Calculated properties

Compound  Symmetry  Case  Method  Lattice constant a [Å]  Lattice constant c [Å]  Density [g/cm³]  Mean distance to the nearest neighbour [Å]  Shortest distance from As to its first shell of neighbours [Å]  Longest distance from As to its first shell of neighbours [Å]
GaB3As2Sb2  P3m1  uniaxial [0001] strain of -0.8%  DFT (PBEsol)  3.676  12.19  5.769  2.172  2.070  2.344